## In2SnSb [R3m]
LDA results
density of states N(E) averaged over approximately EF ± 0.2 eV: 0.462 states/eV per atom
Fermi-surface average of vF: 7.775 10⁵ m/s